Simulation summary

At the r²SCAN level, the (20-21) surface of SmPd2Al3 (P6/mmm) shows a γ_surf of 1.58 J/m2.

According to r²SCAN, a (100)-oriented surface of CrNiO₂ (P2₁/m) has a work function φ of 4.27 eV.

According to r2SCAN+U, MnZr(BO3)2 (R-3) has a net magnetic moment μ of 0.00 Bohr magnetons per atom.

According to r²SCAN, interstitial H in Ir5Cd2SiB2 (P4/mbm) has a binding energy of a single interstitial H atom of -1.00 eV, a volume change on inserting one H atom of 3.9 Å^3 and a Δμ_tot of the cell upon incorporation of a single H atom of 0.00 Bohr magnetons.